HSE06 hybrid DFT gives wurtzite silicon carbide (under biaxial strain of +0.75% in the (11$\bar{2}$0) plane) a computed energy gap of 3.13 eV. In the lab, unstrained SiC (2H, P63mc) shows a band gap of 3.3 eV (298 K, indirect, approximate).